1. trigonal ordered KTaSe1.5S0.5 (P3m1): DFT (PBEsol) electron effective mass 0.69 m0
2. LiPd2Sb (Fm-3m): MACE-MPA-0 (machine-learned potential) formation energy per atom -0.6 eV/atom
3. tetragonal MnAg2Ga (P4/mmm), on the lattice of MnCu2Ga: r2SCAN meta-GGA electronic DOS in a window of about ±0.4 eV centered on the Fermi energy 0.246 states/eV per atom, largest atomic spin magnetic moment 3.325 μB
4. trigonal Rb2KNb3O9 (P3m1), at 12 GPa: DFT-LDA average volume per atom 12 Å³/atom
5. triclinic C6H14N4O4S2 (P-1), at 1 GPa: r2SCAN+D4 calculated band gap 2.7 eV
6. trigonal Ti2PdNi3Al2 (P3m1): r2SCAN-L (remark: doubtful: it includes the strain energy of another functional's geometry) formation energy per atom -0.6 eV/atom
7. hexagonal SnC (P63mc), -0.8% uniaxial strain along [11-20]: SevenNet-0 (machine-learned potential) average volume per atom 16 Å³/atom
8. hexagonal Ca4PdCuZn2 (P-6m2): BEEF-vdW calculated band gap 0.0 eV
9. monoclinic Cu2CdSnS3Se (Cm), Cm order with 50% unlike pairs: r2SCAN meta-GGA calculated band gap 0.0 eV
10. rhombohedral MnRu3Ge4 (R3): DFT (PBEsol) electronic DOS in a window of about ±0.2 eV centered on the Fermi energy 0.718 states/eV per atom, spin polarization P close to the Fermi level 3.81 %, largest atomic spin magnetic moment 2.420 μB
11. tetragonal ZrPt2Ni (I4/mmm): WC electronic DOS in a window of about ±0.4 eV centered on the Fermi energy 0.691 states/eV per atom
12. RhPdNi2Sn2 (P4mm): PET-OMat-S (machine-learned potential) formation energy per atom -0.3 eV/atom